Q: What does HSE06 give for the Zr₃Zn₄In₂ (001) surface (C2/m) (14.7 Å thick film)?
A: The workfunction is 4.1 eV.

Q: What does PBEsol give for a (110)-oriented film of HfAl (around 12 angstroms thick, outermost hafnium swapped out for zirconium)?
A: The workfunction is 3.1 eV.